r2SCAN ΔSCF gives an O atom (neighbours Ga at 1.82 Å (which has 4 O), Ga at 1.86 Å (4 O), Zn at 2.03 Å (4 O)) in amorphous ternary oxide containing gallium and zinc in a mole ratio of 5 to 1 (defect-free, melt-quenched sample 8) (remark: not checked against measurements; a learned potential made the glass) an O 1s core-level binding energy shift relative to the O average in the defect-free film of 0.10 eV.

HSE06 ΔSCF predicts that an O atom (bonded to 4 Al at 1.85 to 2.11 Å; 4.6 Å from the defect's centre; 5.1 Å into the amorphous Al2O3 from the interface) at an O vacancy (charge 0; 1.9 Å into the amorphous Al2O3 from the interface) in a stack of In$_2$O$_3$(001) (bixbyite, Ia-3) with an amorphous Al$_2$O$_3$ overlayer (remark: atoms' shifts narrowly missed their lab check; one small model of the interface) has an O 1s core-level shift (CLS) referenced to the same atom in the defect-free cell of 0.89 eV.

HSE06 ΔSCF predicts that an O atom (bonded to 2 Ga at 1.82 to 1.97 Å and 1 Al at 1.84 Å; 1.8 Å from the defect's centre; 0.3 Å into the amorphous Al2O3 from the interface) at a Ga dangling bond (backed by two As and one O) (charge +1; 0.9 Å into the GaAs from the interface) in a stack of Al$_2$O$_3$ on GaAs(001) with Ga termination (remark: atoms' shifts narrowly missed their lab check; one small model of the interface) has an O 1s CLS vs. mean BE inside defect-free a-Al$_2$O$_3$ of -0.37 eV.

HSE06 ΔSCF on r2SCAN geometries gives an O atom (neighbours Ga at 1.83 Å (which has 4 O), Ga at 1.88 Å (4 O), Zn at 2.06 Å (4 O); 2.06 Å from the defect) at an O vacancy (charge +2; the missing O was bonded to 3 Ga; nearest metals Ga at 2.1 Å, Ga at 2.1 Å, Ga at 2.6 Å, Ga at 2.8 Å and Zn at 2.9 Å) in amorphous ternary oxide containing gallium and zinc in a mole ratio of 2 to 1 (remark: not checked against measurements; a learned potential made the glass; without the cell's charged background, about 0.2 eV higher per unit of positive charge) an O 1s core-level binding energy shift relative to the O average in the defect-free film of 0.40 eV.

r2SCAN ΔSCF on HSE06 geometries predicts that an O atom (bonded to 3 Al at 1.72 to 1.88 Å; 3.5 Å from the defect's centre; 2.8 Å into the amorphous Al2O3 from the interface) at a Ga dangling bond (backed by two As and one O) with added F (charge 0; at the interface) in a stack of Al$_2$O$_3$/cation-terminated In$_{0.5}$Ga$_{0.5}$As(001) (remark: atoms' shifts narrowly missed their lab check; one small model of the interface; the alloy is an ordered stand-in) has an O 1s CLS vs. mean BE inside defect-free a-Al$_2$O$_3$ of -1.15 eV.

r2SCAN ΔSCF gives an O atom (neighbours Ga at 1.89 Å (which has 4 O), Zn at 1.93 Å (4 O), Zn at 1.96 Å (4 O); 2.8 Å from the defect) at an O vacancy holding one H (charge -1; as H on metal; the missing O was bonded to 1 Ga and 2 Zn; nearest metals Zn at 1.2 Å, Zn at 1.8 Å, Ga at 1.9 Å, Zn at 3.3 Å and Ga at 3.8 Å) in amorphous InGaZnO4 of low density (5.53 g/cm³) (remark: not checked against measurements; a learned potential made the glass; it may ionize in a larger cell; metals trap two of the electrons, and in HSE06 such forms are almost never as stable as charge +1; without the cell's charged background, about 0.2 eV higher per unit of positive charge) an O 1s core-level binding energy shift relative to the O average in the defect-free film of -0.29 eV.

RPBE ΔSCF on r2SCAN+rVV10 geometries gives an O atom (in O3Ru; bonded to Ru, and to 2 Al of the surface; one of 2 alike) of reacted RuO4 (split into O3Ru (on Al) and O (on Al)) on clean Al(111) (0.91 nm⁻² coverage) (remark: not checked against measurements; other products may be lower) an O 1s binding energy shift relative to O bonded to Ru in gas-phase RuO$_4$ (work function of the adsorbate-free surface added) of -4.48 eV.

PBEsol ΔSCF on r2SCAN+rVV10 geometries predicts that an O atom (bonded to C and Ti, and to Si of the surface; one of 2 alike) of intact adsorbed Ti(OiPr)4 on bare β-Si$_3$N$_4$ (0001) surface (0.67 nm⁻² coverage) (remark: not checked against measurements; the surface is metastable, as it has a lower form) has a ΔBE of O 1s with respect to O bonded to C and Ti in isolated gas-phase titanium tetraisopropoxide of 1.99 eV.

HSE06 ΔSCF on r2SCAN+rVV10 geometries gives an O atom (in C4H9O; bonded to C, and to 2 Zn of the surface) of the adsorbed product of the step OH* + tBuOH → OtBu* + H2O on hydroxylated wurtzite ZnO(0001), with 5.6 bridging OH per nm² (coverage 0.92 per nm²) (remark: not checked against measurements; the slab has an unscreened polarization field; the product may have lower forms) a core-level O 1s binding-energy shift (relative to O bonded to H and C in gaseous tBuOH) of -4.35 eV.

r2SCAN ΔSCF on r2SCAN+rVV10 geometries gives an O atom (bonded to C, and to Al of the surface) of intact adsorbed acetic acid on clean amorphous Al$_2$O$_3$ (0.90 nm⁻² coverage) (remark: not checked against measurements; one small patch, and a learned potential made the glass; at best metastable, as a reacted form is lower) an O 1s binding energy shift relative to O bonded to C in gas-phase AcOH of 1.22 eV, an initial-state contribution to the oxygen 1s chemical shift from oxygen bonded to carbon in AcOH vapour of 2.45 eV and an O 1s core-level shift minus its initial-state part, relative to O bonded to C in gas-phase AcOH of -1.23 eV.

r2SCAN ΔSCF predicts that an O atom (of a hydroxyl; neighbours Ga at 2.21 Å (which has 5 O), In at 2.22 Å (5 O), In at 2.32 Å (5 O); H at 0.979 Å; 0.98 Å from the defect) at an O vacancy holding two H (charge +2; as one H on metal and a hydroxyl; the missing O was bonded to 3 In; nearest metals In at 2.1 Å, In at 2.1 Å, In at 2.2 Å, In at 3.0 Å and In at 3.5 Å) in In-Ga-Zn oxide (amorphous, 4:1:1 metal atomic ratio) (remark: a learned potential made the glass; the structure isn't a minimum in HSE06; without the cell's charged background, about 0.2 eV higher per unit of positive charge) has an O 1s core-level binding energy shift relative to the O average in the defect-free film of 2.02 eV.

HSE06 ΔSCF on r2SCAN geometries predicts that an O atom (of a hydroxyl; neighbours Ga at 1.85 Å (which has 5 O), Zn at 1.94 Å (4 O); H at 0.989 Å; 0.99 Å from the defect) at an O vacancy holding two H (charge +2; as one H on metal and a hydroxyl; the missing O was bonded to 3 Ga and 1 Zn; nearest metals Ga at 1.8 Å, Ga at 2.0 Å, Ga at 2.4 Å, Zn at 2.7 Å and Ga at 3.5 Å) in In-Ga-Zn oxide (amorphous, 1:4:1 metal atomic ratio) (remark: a learned potential made the glass; without the cell's charged background, about 0.2 eV higher per unit of positive charge) has an O 1s core-level binding energy shift relative to the O average in the defect-free film of 0.87 eV.